Calculated properties

| crystal | case | theory | remark | IP [eV] |
|---|---|---|---|---|
| Bi2PbSe4 | two-dimensional structure, +3% in-plane uniaxial strain perpendicular to the shortest lattice vector | DFT (PBEsol) | - | 5.9 |
| MoSe2 | two-dimensional structure | DFT (PBE) | - | 5.4 |
| MoWSe4 | two-dimensional structure | DFT (PBEsol) | - | 5.2 |
| GaInSSe | two-dimensional structure | DFT-LDA | doubtful | 6.2 |
| GeBi2S2Te2 | two-dimensional structure, +1.6% in-plane uniaxial strain perpendicular to the shortest lattice vector | WC | doubtful | 5.5 |
| GaTe | two-dimensional structure | DFT (PBEsol) | - | 5.3 |
| WSSe | two-dimensional structure | r2SCAN meta-GGA | doubtful | 5.4 |
| SnCl2 | two-dimensional structure | DFT (PBEsol) | - | 6.6 |
| AlGaIn2Se6 | two-dimensional structure, under an in-plane biaxial strain of +6% | HSE06 hybrid DFT | - | 6.3 |
| PbSe | two-dimensional structure, +1% in-plane uniaxial strain perpendicular to the shortest lattice vector | DFT-LDA | - | 4.6 |
| ScSbTe3 | two-dimensional structure | PBE+rVV10L | - | 5.1 |
| HfSnS4 | two-dimensional structure | DFT (PBE) | - | 6.5 |